Rb2MgNp3O12 [R-3m] | r²SCAN | net spin moment (with spin-orbit coupling): 0.95 μB per formula unit
Hf3Mn2Fe7 [R-3m, rhombohedral] | r²SCAN | electrons per atom (filled shells, Hf 5d): 3.2 | band centre from the Fermi level (filled shells, Hf 5d): -2.31 eV | electrons per atom (filled shells, Mn 3d): 5.7 | band centre from the Fermi level (filled shells, Mn 3d): -2.77 eV | electrons per atom (filled shells, Fe 3d): 6.8 | band centre from the Fermi level (filled shells, Fe 3d): -2.43 eV
SrMn2CrF8 [Cmmm, orthorhombic] | r2SCAN+U | mean spins with what they induce (Mn): 5 μB | mean spins with what they induce (Cr): 4 μB
CaPd2Au [R-3m, rhombohedral] | r²SCAN | resistivity times mean free path along worst axis: 21.2 ×10⁻¹⁶ Ω m²